Simulation summary

[PBEsol] Si: silicon with 1 C, 1 F and 1 H added, and 3 Si removed, in charge state −1, structure c8541a: energy from the start = -0.64 eV